First-principles data

| crystal | symmetry | case | method | remark | result |
|---|---|---|---|---|---|
| tetragonal NiTaO₄ | I4₁md | Hᵢ⁰ defect, 36 atoms per supercell | DFT (r2SCAN) | doubtful: the cell isn't fully relaxed | net spin moment of the cell 7 μB; largest spin moment on one atom 1.473 μB |
| tetragonal BaCaZn(110) surface | P4/mmm | 8.2 Å slab | SOGGA | doubtful: it includes the strain energy of another functional's geometry | surface energy 0.52 J/m² |
| Pb3GeO8 | P2 | - | TM | - | formation energy -1.13 eV per atom |
| cubic NbCoPb | F-43m | - | MS2 | - | volume 17.9 Å³ per atom |
| orthorhombic MnFe₁₄Ge | Cmmm | - | DFT-PBEsol | - | density of states within about 0.4 eV of the Fermi level 1.008 states/eV per atom; spin polarisation near the Fermi level 23.43 %; largest spin moment on one atom 2.268 μB |
| cubic NiIn₂ | Fm-3m | - | SevenNet-l3i5 (machine-learned potential) | - | volume 20.3 Å³ per atom |
| cubic PdSn₂ | Fm-3m | Sn_Pd⁰ defect, Sn-rich case, periodic cell with 24 atoms | DFT (r2SCAN) | doubtful | formation energy 1.56 eV |
| orthorhombic MgTa₂N₄ | Cmcm | V_N⁰ defect (next to 4 Ta), 42 atoms per supercell | DFT-PBEsol | - | theoretical gap between filled and empty levels 0.000 eV |